DFT results

Compound	Symmetry	Method	Result
BaMgAg<sub>2</sub>Ga	Imm2	r2SCAN	Ga 4p orbital occupancy per atom 3.1; occupied Ga 4p band centre relative to E<sub>F</sub> -1.82 eV
TlBa2SbS5	Cmc21	r2SCAN+rVV10	normalized first moment of the occupied Sb 5s projected density of states about the VBM -7.91 eV; Sb 5p orbital occupancy per atom 2.3; S 3p orbital occupancy per atom 4.9; normalized first moment of the occupied S 3p projected density of states about the VBM -2.26 eV
Ga<sub>2</sub>GeCl<sub>8</sub>	C2/m	r2SCAN+rVV10	electron mass 16° off the [101] direction 0.56 m0; electron mass 23° off the [10−1] direction 1.6 m0; electron effective mass along the b axis 1.7 m0
Ag<sub>3</sub>PdF<sub>8</sub>	R-3m	r2SCAN	V<sub>zz</sub>(Ag) 2.59 ×10²¹ V/m²; asymmetry parameter η of the Ag EFG tensor 0.55
TiTa<sub>3</sub>C<sub>2</sub>As<sub>2</sub>	P3m1	r2SCAN	bare conduction-electron plasma energy E<sub>p</sub> 4.32 eV; minimum unscreened plasma energy over polarizations 4.12 eV; first (lowest) plasmon energy 21.77 eV; absorptance averaged over the solar spectrum in the opaque limit 45 %; T<sub>lum</sub> (film thickness 10 nm) 24 %; spectral extent of optical hyperbolicity 0.00 eV
KPuO<sub>2</sub>(CO<sub>3</sub>)	P6<sub>3</sub>/mmc	r2SCAN	magnetic moment 0.00 μB per atom
MnPaSbO<sub>6</sub>	P-31c	r2SCAN+U	absolute value of the spin moment μ<sub>S</sub> at the Mn site (SOC included) 4.36 μB
NpBr<sub>4</sub>	P2/c	r2SCAN+rVV10 shifted to the HSE06 gap	n(0) 1.99; high-frequency dielectric constant 3.98; refractive index at 589 nm 2.12; birefringence Δn at long wavelengths 0.118; birefringence Δn at 589 nm 0.169; photon energy at which the direct absorption coefficient reaches 1 μm⁻¹ 2.42 eV
Co5Ir	C2/m	r2SCAN	bulk modulus B 216 GPa
Fr<sub>2</sub>KMoF<sub>6</sub>	Fm-3m	r2SCAN+U	E<sub>f</sub> -3.00 eV per atom
Mg6RhAg	I4/mmm	r2SCAN	shear modulus G 33.1 GPa; Young's modulus E 83.1 GPa; Poisson ratio 0.25; D<sub>calc</sub> 3.87 g/cm3; bulk modulus 55.4 GPa; elastic anisotropy index Aᵁ 2.1
Li5Au5Ge2	R-3m	r2SCAN	E<sub>f</sub> -0.45 eV per atom